DFT results

According to ωB97X-D3(BJ), the transition state of the gas-phase protolysis SiCl(CH3)3 + HBr → SiBrCl(CH3)2 + CH4 (singlet path) has a length of the forming H–C bond of 1.23 Å and a Mayer bond order (MBO) of the H–C bond being formed of 0.52.
According to optB88-vdW//rev-vdW-DF2, Al(CH₃)₃F_ads + PtF₅_ads → Al(CH₃)₂F_ads + Pt(CH₃)F₅_ads over Pt(111) (remark: this method puts whole depositions too far uphill; a bond is so stretched that an adsorbate may be little more than its pieces) has a reaction energy for separately adsorbed reactants and products of -0.77 eV.
At the PBEsol on r2SCAN geometries level, Os migration by the vacancy mechanism in TiSi2 (Fddd) (on Ti's site, paired with a vacancy of Ti, axes a < b < c) (remark: not checked against measurements) shows a vacancy–solute binding energy, positive for attraction of 0.37 eV.
At the r2SCAN with semicore states level, an O atom (bonded to 2 In and 2 Zn at 1.93 to 2.42 Å) in a-In-Zn-O (cation ratio In:Zn = 2:1) (defect-free, quenched sample 6) (remark: such values missed their lab check; a learned potential made the glass) shows a C_Q(¹⁷O) of 5.73 MHz.
According to rev-vdW-DF2, Mo(CH2CHCH2)Cp(CO)2 adsorbed on Mo(110) precovered with 11.4 O per nm² (1.75 nm² cell) (remark: the layer rearranges into a higher form than its reference, and a lower one may exist; the layer has a lower arrangement that the search missed) has a shortest molybdenum-molybdenum bond from adsorbate to surface of 2.89 Å, a smallest bond length between C of the adsorbate and Mo of the surface of 2.09 Å, a smallest bond length between O of the adsorbate and Mo of the surface of 2.09 Å, a longest Mo-C bond length in the adsorbate of 2.46 Å, a length of the longest C-C bond within the adsorbed species of 1.50 Å and a Mo-H bond length of the adsorbed species of 1.95 Å.
At the LAK ΔSCF on r2SCAN geometries level, an O atom (neighbours In at 2.14 Å (which has 5 O), In at 2.21 Å (5 O), In at 2.27 Å (5 O), In at 2.31 Å (6 O)) in amorphous In-Ga oxide (In:Ga = 3:1) (defect-free, quenched sample 6) (remark: not checked against measurements; a learned potential made the glass) shows a ΔBE(O 1s) relative to the O mean in the defect-free film of -0.12 eV.
At the r2SCAN-D4//ωB97X-D3(BJ) level, the bimolecular gas-phase exchange MoO₂F₂ + TiCl₄ → MoO₂ClF + TiCl₃F (remark: not checked against measurements; DFT didn't confirm the whole path; a lower saddle may exist) shows a TS enthalpy at 298 K relative to separated reactants (singlet pathway, step 2 of 2) of -17.0 kJ mol⁻¹.
At the r²SCAN level, Ru at the coincidence interface of Ir(111) with cubic (3C) SiC(111) terminated by Si (one solute atom per 0.77 nm², matched at 4:3 surface cells, rotated by 30°, SiC strained by 1.9% and 1.9%) (remark: not checked against measurements; an idealized interface, with no sites tried inside the SiC; the conductor would break within itself first; includes a transfer of charge that parted faces wouldn't have) shows a ΔE_seg^s, bulk Ir substitutional site → SiC fracture surface (negative if segregation is favored) of 0.39 eV.